Calculated properties

With PET-OMat-S+D3(BJ) (machine-learned potential), we obtain for KNaH₂SeS (Pm) (remark: doubtful: the cell and its end members may not have kept one structure) a mixing energy relative to KNaH₂S₂ and KNaH₂Se₂ in the Pm structure of 5.991 meV/atom.
With PBE0+D3(BJ), we obtain for K2Na2H4Se3S (Cm) (remark: doubtful: it includes the strain energy of another functional's geometry) a mixing energy relative to KNaH₂S₂ and KNaH₂Se₂ in the Pm structure of 2.830 meV/atom.